First-principles data

* a single Ru adatom on Cu(111): DFT-PBEsol (remark: the same calculation in r2SCAN+rVV10 missed its lab check on barriers) hopping diffusion barrier in the easiest direction 0.017 eV